{"compound": "URuB4(010)", "space_group": "Cmmm, No. 65", "system": "4.7 Å thin film", "method": "r2SCAN", "work function Φ [eV]": 3.3}